First-principles data

Ra10(PO4)6S (P-3) was studied in r2SCAN meta-GGA, where its maximum M_2 (longitudinal acoustic mode) equals 2.52 10⁻¹⁵ s³/kg, its max. Brillouin FOM (n⁷p²/ρv) equals 55.8 10⁻⁹ m² s/kg, its orientation-averaged dn/dp equals 6.42 10⁻³ per GPa and its highest photoelastic stress coefficient equals 2.93 per TPa.

CdAsP (I212121) was studied in r2SCAN+rVV10, where its maximum M_2 (longitudinal acoustic mode) equals 57.56 10⁻¹⁵ s³/kg, its max. Brillouin FOM (n⁷p²/ρv) equals 1990 10⁻⁹ m² s/kg, its orientation-averaged dn/dp equals 10.69 10⁻³ per GPa and its highest photoelastic stress coefficient equals 116.85 per TPa.